Q: What does TM give for monoclinic Mo4W5 [C2/m, No. 12] (-2% biaxial strain in the (001) plane)?
A: The mean density of states in a window of roughly ±0.2 eV centred on EF is 0.501 states/eV per atom.